Calculated properties

Pa(110)/SrN6(001) was studied in r2SCAN+rVV10 with HSE06 band edges (remark: this method failed a lab check: a barrier's change between two metals on one substrate), where its electron barrier equals 1.03 eV and its hole barrier equals 3.88 eV.

Within r2SCAN with HSE06 band edges, the Hf2Si/AlN(000-1) contact (remark: this method failed its lab check) is found to have an electron barrier of 1.88 eV and a hole barrier of 3.73 eV.

ScGe2(010)/KNdS2(10-14) was studied in r2SCAN+rVV10 with HSE06 band edges (remark: this method failed a lab check: a barrier's change between two metals on one substrate; 4f levels left out), where its electron barrier equals 1.04 eV and its hole barrier equals 2.03 eV.

Within r2SCAN with HSE06 band edges, the PdGa5/Ge(001) contact (remark: this method failed its lab check) is found to have an electron barrier of 0.66 eV and a hole barrier of -0.01 eV.

Pmmn Cu3Al(001) on R-3m B(10-11) was studied in r2SCAN+rVV10 with HSE06 band edges (remark: this method failed a lab check: a barrier's change between two metals on one substrate), where its electron barrier equals 1.39 eV and its hole barrier equals 0.67 eV.

C49-TiSi2 on diamond(111) was studied in r2SCAN with HSE06 band edges (remark: this method failed its lab check), where its electron barrier equals 3.90 eV and its hole barrier equals 1.39 eV.

Within r2SCAN with HSE06 band edges, TiSb on Ga2AsSb(110) (remark: this method failed its lab check) is found to have an electron barrier of -0.07 eV and a hole barrier of 0.48 eV.

Within r2SCAN+rVV10 with HSE06 band edges, YF3(111) (β-YF3 structure) with a TiN(001) overlayer is found to have an electron barrier of 2.52 eV.

Within r2SCAN with HSE06 band edges, the Sc3CoC4/AlN(10-10) contact (remark: this method failed its lab check) is found to have an electron barrier of 2.52 eV and a hole barrier of 3.09 eV.

ZrN on 3C-SiC(001) was studied in r2SCAN with HSE06 band edges (remark: this method failed its lab check), where its electron barrier equals 0.59 eV and its hole barrier equals 1.63 eV.

the ScSi/Si(111) contact, with interfacial Pd was studied in r2SCAN with HSE06 band edges (remark: this method failed its lab check), where its electron barrier equals 0.50 eV and its hole barrier equals 0.62 eV.

Within r2SCAN+rVV10 with HSE06 band edges, CuAu(101) on ZrO2(001) (tetragonal zirconia structure) is found to have an electron barrier of 1.34 eV.

Within r2SCAN+rVV10 with HSE06 band edges, Fd-3m LaRh2(111) on R-3c Al2O3(0001) (remark: this method failed a lab check: a barrier's change between two metals on one substrate) is found to have an electron barrier of 3.65 eV and a hole barrier of 4.54 eV.

Within r2SCAN with HSE06 band edges, the PtSi/GaP(110) contact (remark: this method failed a lab check: a barrier's change between two contacts on one III–V crystal; this method failed a lab check: a barrier's change between two nitrides or other such compounds on Si or Ge) is found to have an electron barrier of 1.53 eV and a hole barrier of 0.71 eV.

Pt(001) on GeO2(0001) (quartz structure) was studied in r2SCAN+rVV10 with HSE06 band edges, where its electron barrier equals 1.13 eV.

Within r2SCAN+rVV10 with HSE06 band edges, Pnma Ni2Ge(101) on R3m InGaZnO4(11-20) (remark: this method failed a lab check: a barrier's change between two metals on one substrate) is found to have an electron barrier of 0.17 eV and a hole barrier of 2.82 eV.

Fe(100)/orthorhombic perovskite BaTiO3(100) was studied in r2SCAN+rVV10 with HSE06 band edges (remark: this method failed a lab check: a barrier's change between two metals on one substrate), where its electron barrier equals 0.98 eV and its hole barrier equals 2.54 eV.

Within r2SCAN+rVV10 with HSE06 band edges, ZrO2(100) (polar orthorhombic hafnia structure) with a Bi(0001) overlayer is found to have an electron barrier of 1.65 eV.

Within r2SCAN+rVV10 with HSE06 band edges, Ga2O3(01−12) (corundum structure) with a Ru(0001) overlayer is found to have an electron barrier of 1.60 eV.

Fm-3m PrH2(111) on I41/amd HfSiO4(100) was studied in r2SCAN+rVV10 with HSE06 band edges (remark: this method failed a lab check: a barrier's change between two metals on one substrate; 4f levels left out), where its electron barrier equals 1.22 eV and its hole barrier equals 6.07 eV.

TmAu(111)/In2Ge2O7(010) was studied in r2SCAN+rVV10 with HSE06 band edges (remark: this method failed a lab check: a barrier's change between two metals on one substrate; 4f levels left out), where its electron barrier equals -0.06 eV and its hole barrier equals 3.94 eV.

Within r2SCAN+rVV10 with HSE06 band edges, hexagonal C(0001)/CdTe(110) (remark: this method failed a lab check: a barrier's change between two metals on one substrate) is found to have an electron barrier of 0.43 eV and a hole barrier of 0.86 eV.

Within r2SCAN with HSE06 band edges, the Bi/AlN(000-1) contact (remark: this method failed its lab check) is found to have an electron barrier of 3.18 eV and a hole barrier of 2.43 eV.

Within r2SCAN+rVV10 with HSE06 band edges, Si2N2O(010) (sinoite structure) with a Pt(001) overlayer is found to have an electron barrier of 4.61 eV.